monoclinic Sn2S3Se (C2/m, no. 12) (ε_biax = +1% in the (001) plane) was studied in r2SCAN+D3(BJ), where its longest Sn–neighbour distance in the first coordination sphere equals 2.690 Å and its strain perpendicular to the (001) plane equals -0.673 %. Within r2SCAN+rVV10, SnPSe (Pnna) (-1% biaxial strain in the (001) plane) is found to have a longest Sn–neighbour distance in the first coordination sphere of 2.568 Å and a strain perpendicular to the (001) plane of 1.184 %. Within r2SCAN+rVV10, HfSn2S5Se (Cm) (at 1 GPa) is found to have a longest Sn–neighbour distance in the first coordination sphere of 2.666 Å and a relative change in volume ΔV/V_0 of -3.194 %. Sn2PtSe6 (C2/m) (+1% biaxial strain in the (001) plane) was studied in r2SCAN+rVV10, where its longest Sn–neighbour distance in the first coordination sphere equals 2.734 Å and its strain perpendicular to the (001) plane equals -1.008 %. Within r²SCAN, monoclinic Ti3Sn2N5 (C2/m, no. 12) (ε_biax = -3% in the (010) plane) is found to have a longest Sn–neighbour distance in the first coordination sphere of 2.309 Å and a strain perpendicular to the (010) plane of 1.058 %. orthorhombic cadmium tin diarsenide (Ama2, no. 40) was studied in r²SCAN, where its longest Sn–neighbour distance in the first coordination sphere equals 2.724 Å. orthorhombic Sc4Sn3Ge (Pmm2, no. 25) was studied in r²SCAN, where its longest Sn–neighbour distance in the first coordination sphere equals 3.244 Å. monoclinic Cu4Cd2SnSiS2Se6 (Cm, no. 8) (+2% [001] uniaxial strain) was studied in HSE, where its longest Sn–neighbour distance in the first coordination sphere equals 2.539 Å and its average transverse strain equals -0.677 %. epsilon-Ag3Sn (Pmmn) (+2% biaxial strain in the (100) plane) was studied in r²SCAN, where its longest Sn–neighbour distance in the first coordination sphere equals 3.084 Å and its strain perpendicular to the (100) plane equals -2.152 %. monoclinic Cu2HgSnSSe3 (Cm, no. 8) (-0.5% [001] uniaxial strain) was studied in r²SCAN, where its longest Sn–neighbour distance in the first coordination sphere equals 2.582 Å and its average transverse strain equals 0.168 %. monoclinic Sn4Ge4SeSTe6 (Pm, no. 6) (ε_biax = -2% in the (001) plane) was studied in HSE, where its longest Sn–neighbour distance in the first coordination sphere equals 3.446 Å and its strain perpendicular to the (001) plane equals 2.824 %. Within r2SCAN+rVV10, SnClI (Pnma) (+1% uniaxial strain along [010]) is found to have a longest Sn–neighbour distance in the first coordination sphere of 3.082 Å and an average transverse strain of -0.387 %. Within r2SCAN+rVV10, orthorhombic tin dibromide (Pnma, no. 62) (-3% [001] uniaxial strain) is found to have a longest Sn–neighbour distance in the first coordination sphere of 3.828 Å and an average transverse strain of 1.141 %. Within r²SCAN, AgCuSnTe3 (P21/m) (+0.8% uniaxial strain along [100]) is found to have a longest Sn–neighbour distance in the first coordination sphere of 3.091 Å and an average transverse strain of -0.187 %. CuSn2Te3 (Immm) (+1.2% uniaxial strain along [100]) was studied in r²SCAN, where its longest Sn–neighbour distance in the first coordination sphere equals 3.131 Å and its average transverse strain equals -0.386 %. Within r²SCAN, orthorhombic Pb2CSn (Ama2, no. 40) is found to have a longest Sn–neighbour distance in the first coordination sphere of 2.142 Å. Within r²SCAN, monoclinic Pd8Sn2Bi (C2/m, no. 12) (-1.6% [100] uniaxial strain) is found to have a longest Sn–neighbour distance in the first coordination sphere of 2.779 Å and an average transverse strain of 0.615 %. Within r2SCAN+rVV10, orthorhombic stannous selenide (Pnma, no. 62) is found to have a longest Sn–neighbour distance in the first coordination sphere of 2.775 Å. Within r²SCAN, Cu4Ag2PdIn3Sn2 (Pm) (+2% uniaxial strain along [001]) is found to have a longest Sn–neighbour distance in the first coordination sphere of 3.282 Å and an average transverse strain of -0.727 %. monoclinic tritin tetraoxide (P2_1/c, no. 14) (ε_biax = +1.5% in the (100) plane) was studied in r2SCAN+rVV10, where its longest Sn–neighbour distance in the first coordination sphere equals 2.125 Å and its strain perpendicular to the (100) plane equals -0.918 %. Within r²SCAN, monoclinic Sn2SiGe5C2 (Cm, no. 8) (ε_biax = -1% in the (001) plane) is found to have a longest Sn–neighbour distance in the first coordination sphere of 2.671 Å and a strain perpendicular to the (001) plane of 0.757 %. Within r2SCAN+rVV10, monoclinic stannous sulfide (P2_1/m, no. 11) (ε_biax = -1% in the (001) plane) is found to have a longest Sn–neighbour distance in the first coordination sphere of 3.155 Å and a strain perpendicular to the (001) plane of 0.616 %. Within GGA-PBEsol, orthorhombic UCo2Ni2Sn (Imm2, no. 44) (ε_biax = +1.2% in the (100) plane) is found to have a longest Sn–neighbour distance in the first coordination sphere of 3.010 Å and a strain perpendicular to the (100) plane of -1.279 %. Within r²SCAN, triclinic Pb2Cd2SnSe5 (P-1, no. 2) (pressurized to 4 GPa) is found to have a longest Sn–neighbour distance in the first coordination sphere of 3.008 Å and a relative change in volume ΔV/V_0 of -5.959 %. orthorhombic SnGe3S4 (Pmmm, no. 47) (pressurized to 0.5 GPa) was studied in r²SCAN, where its longest Sn–neighbour distance in the first coordination sphere equals 2.821 Å and its relative change in volume ΔV/V_0 equals -0.735 %. orthorhombic Ti3Sn (Cmcm, no. 63) (pressurized to 12 GPa) was studied in r²SCAN, where its longest Sn–neighbour distance in the first coordination sphere equals 2.972 Å and its relative change in volume ΔV/V_0 equals -7.888 %. monoclinic Sn2PtS6 (C2/m, no. 12) (ε_biax = -0.5% in the (001) plane) was studied in HSE06+D3, where its longest Sn–neighbour distance in the first coordination sphere equals 2.560 Å and its strain perpendicular to the (001) plane equals 0.377 %. Within r²SCAN, orthorhombic Ru6In5Sn (Cmmm, no. 65) (ε_biax = -1% in the (001) plane) is found to have a longest Sn–neighbour distance in the first coordination sphere of 2.740 Å and a strain perpendicular to the (001) plane of 1.079 %. SnO (Cmce) (at 4 GPa) was studied in HSE06+D3, where its longest Sn–neighbour distance in the first coordination sphere equals 2.378 Å and its relative change in volume ΔV/V_0 equals -11.06 %. orthorhombic Sn3S (Pmm2, no. 25) (ε_biax = +3% in the (001) plane) was studied in r²SCAN, where its longest Sn–neighbour distance in the first coordination sphere equals 3.102 Å and its strain perpendicular to the (001) plane equals -2.352 %. Within r²SCAN, monoclinic Cd2Sn2PSb3 (C2, no. 5) (ε_biax = +2.4% in the (001) plane) is found to have a longest Sn–neighbour distance in the first coordination sphere of 2.852 Å and a strain perpendicular to the (001) plane of -2.194 %. Within HSE, monoclinic YCuSnS3 (P2_1/m, no. 11) (ε_biax = +3% in the (001) plane) is found to have a longest Sn–neighbour distance in the first coordination sphere of 2.676 Å and a strain perpendicular to the (001) plane of -2.278 %.